First-principles data

PBEsol predicts that Bi2ScS4Cl (space group C2/m) has an electron effective mass of 0.25 electron masses.

r2SCAN predicts that Bi2Ca2Sr2S (space group I4/mmm) has an electron effective mass of 0.27 electron masses.

r2SCAN predicts that Pb5SSe2Te2 (space group C2/m) (remark: doubtful) has an electron effective mass of 0.19 electron masses.

r²SCAN+D4 predicts that AgNaF2 (space group C2/m) has an electron effective mass of 0.98 electron masses.

WC predicts that Lu2NbVO8 (space group I-4m2) has an electron effective mass of 1.28 electron masses.

PBEsol gives GeHfO3 (space group R3m) an electron effective mass of 0.63 electron masses.

PBEsol gives ZnCaSiGeN4 (space group I-4) an electron effective mass of 0.27 electron masses.

r²SCAN+rVV10 predicts that WTe2 (space group P-6m2) (remark: doubtful) has an electron effective mass of 0.45 electron masses.